DFT results

## Hf2TaCN2 (No. 139)
r2SCAN results
calculated density: 13.93 g cm⁻³
mean NN distance: 2.224 Å
cell length a: 3.175 Å
unit cell dimension c: 13.67 Å
Ta-site bond length averaged over the 6 nearest neighbours: 2.267 Å

## In5Al2Sb7 (No. 119)
r2SCAN results
calculated density: 5.250 g cm⁻³
mean NN distance: 2.772 Å
cell length a: 4.555 Å
unit cell dimension c: 45.13 Å
Al-site bond length averaged over the 4 nearest neighbours: 2.707 Å

## Bi3O4Cl (No. 123)
r2SCAN results
calculated density: 8.611 g cm⁻³
mean NN distance: 2.414 Å
cell length a: 3.921 Å
unit cell dimension c: 9.109 Å
Cl-site bond length averaged over the 20 nearest neighbours: 3.603 Å

## GeSi4C (No. 44)
r2SCAN results
calculated density: 3.197 g cm⁻³
mean NN distance: 2.184 Å
cell length a: 3.597 Å
lattice parameter b: 3.655 Å
unit cell dimension c: 15.56 Å
Ge-site bond length averaged over the 2 nearest neighbours: 2.137 Å